With MACE-MPA-0 (machine-learned potential), we obtain for TiSi2O6 (C2, #5) (under uniaxial strain of -1.2% in the [010] direction) a strain energy per atom of 0.455 meV/atom and a uniaxial stress (+ tensile, − compressive) of -0.797 GPa.
With r2SCAN, we obtain for Ba2BiTaO6 (R-3) (-2% biaxial strain in the (0001) plane) an electron effective mass of 0.51 m0.